DFT results

Compound; Symmetry; Case; Theory; Remark; Resistivity at 295 K for a film thickness of 5 nm [μΩ-cm]; Resistivity at 295 K for a film thickness of 10 nm [μΩ-cm]; Resistivity at 295 K for a film thickness of 20 nm [μΩ-cm]
YPd2Si2; I4/mmm; (111) top surface, current in that plane and perpendicular to [1-10], single crystal with fully diffuse surfaces; r²SCAN + a Boltzmann size-effect model; "not checked against measurements; its bulk resistivity comes from a calculation that missed its lab check"; 15.5; 12.6; 11.1
ScRu3C; Pm-3m; (110) top surface, current in that plane and perpendicular to [001], single crystal with fully diffuse surfaces; r²SCAN + a Boltzmann size-effect model; "not checked against measurements; its bulk resistivity comes from a calculation that missed its lab check"; 20.8; 17.2; 15.2